DFT results

We ran DFT (r2SCAN) on Si5C4Ge (space group I-4m2) and found that its calculated bandgap is 0.00 eV.

When Sc2Se2Te (space group I-4m2, tetragonal) is calculated with GW (G0W0 from PBE) (remark: doubtful: the step to a band edge, which was taken from another method's bands, may not hold here), the calculated bandgap is 1.08 eV.

We ran HSE06@PBE on a sheet of SnBiSbTe4 (remark: doubtful: the step to a band edge, which was taken from another method's bands, may not hold here) and found that its calculated bandgap is 0.85 eV.

We ran vdW-DF-cx on fluorite MgF2 (space group Fm-3m) (-1% uniaxial strain along [110]) and found that its calculated bandgap is 6.26 eV. In the lab, unstrained MgF2 (P42/mnm) shows a band gap of 12.2 eV.

When FeCoPtNi (space group Pmmm) is calculated with DFT (r2SCAN), the calculated bandgap is 0.00 eV.

We ran GW (G0W0 from PBE) on yttrium tantalate (space group P-4m2, tetragonal) and found that its calculated bandgap is 3.78 eV. Measurements on YTaO4 (phase not stated) find an optical gap of 5.2 eV (luminescence excitation spectrum).

We ran PBEsol0 on ScInO3 (space group R32, rhombohedral) ((0001) biaxial strain, ε = -4.5%) and found that its calculated bandgap is 5.40 eV.

When LiScSe2 (space group Pna21) (on the lattice of LiInSe2) is calculated with DFT (r2SCAN), the calculated bandgap is 2.94 eV.

We ran PBE+D3(BJ) on TaPtSe2Te2 (space group P2/m, monoclinic) and found that its calculated bandgap is 0.00 eV.

When MgCuZn4O6 (space group P3m1, trigonal) (under 2 GPa pressure) is calculated with DFT (PBE), the calculated bandgap is 0.00 eV.

We ran DFT (PBE) on Sr3Hf2ZrO9 (space group P4/mmm) and found that its calculated bandgap is 3.47 eV.

When aluminum tantalate (space group P-4m2, tetragonal) (under 6 GPa pressure) is calculated with HSE06@PBE, the calculated bandgap is 5.11 eV.

When a sheet of ordered MoS0.5Se1.5 is calculated with HSE06@PBE, the calculated bandgap is 1.93 eV.

When HfMoN2 (space group P-6m2) (at 6 GPa) is calculated with DFT (PBEsol), the calculated bandgap is 0.00 eV.

We ran DFT (LDA) on NaNO2 (space group Imm2) and found that its calculated bandgap is 2.28 eV. Measurements on it find an optical gap of 3.14 eV (single crystal, 298 K, approximate, optical absorption edge).

When CdSnS2 (space group P-6m2, hexagonal) is calculated with r2SCAN+rVV10, the calculated bandgap is 0.00 eV.

We ran DFT (PBE) on stannite CZTS and found that its calculated bandgap is 0.00 eV.

We ran DFT (LDA) on Pb2SnSe2Te (space group I4/mmm, tetragonal) and found that its calculated bandgap is 0.00 eV.

We ran HSE06@PBE on Mg3F2Br4 (space group I4/mmm, tetragonal) ((001) biaxial strain, ε = +1.2%) and found that its calculated bandgap is 4.47 eV.

We ran DFT (r2SCAN) on Zr3Ta3Mo2Si4 (space group Amm2, orthorhombic) (sheared by +2.4% between the [100] and [001] axes) and found that its calculated bandgap is 0.00 eV.

We ran revPBE on Ti8Mo4CN3 (space group P-3m1) (at 8 GPa) and found that its calculated bandgap is 0.00 eV.

We ran PW91 on Pt2RuNiSi4 (space group Pm, monoclinic) (under 12 GPa pressure) and found that its calculated bandgap is 0.00 eV.

We ran hybrid DFT (HSE06) on Cd2TiSiO6 (space group Fm-3m) and found that its calculated bandgap is 2.08 eV.

When ZrNb (space group P21/m, monoclinic) is calculated with DFT (r2SCAN), the calculated bandgap is 0.00 eV.